| compound | symmetry | functional | result |
|---|---|---|---|
| Ca4PtGe3 | Pmm2 | r²SCAN | cell volume per atom 24.6 A^3/atom |
| Ac$_3$AsS$_5$Cl$_2$ | Cc | r²SCAN+rVV10 | V$_{zz}$(As) -16.9 ×10²¹ V/m²; (V$_{xx}$ − V$_{yy}$)/V$_{zz}$ at the As site 0.08; As quadrupolar coupling constant C$_Q$ (absolute value) 127 MHz; highest NQR transition frequency for As 63.6 MHz |
| HoGa | Cmcm | r²SCAN | shear modulus μ 49.5 GPa; Young modulus 122 GPa; Poisson ratio (ν) 0.23; mass density 8.38 g cm⁻³; inverse volume compressibility 75.2 GPa; A^U 0.37 |
| Y4O | Pm-3m | r²SCAN | mass density 4.93 g cm⁻³ |
| Fe$_2$ZrI$_8$ | C2/m | HSE06 | theoretical bandgap energy 2.34 eV |
| La$_4$CSe$_2$S | P2/m | r²SCAN+rVV10 | heat of formation -1.84 eV atom⁻¹ |
| CuCr2WO8 | Cmmm | r²SCAN+U | absorptive part of the interband relative permittivity at 0.5 eV 18; absorptive part of the interband relative permittivity at 0.75 eV 9.2; absorptive part of the interband relative permittivity at 1 eV 5.5; absorptive part of the interband relative permittivity at 1.25 eV 4.6; absorptive part of the interband relative permittivity at 1.5 eV 3.8; absorptive part of the interband relative permittivity at 2 eV 4.0 |
| Cs2NaLuAs2 | Ibam | r²SCAN+rVV10 | heat of formation -0.96 eV atom⁻¹ |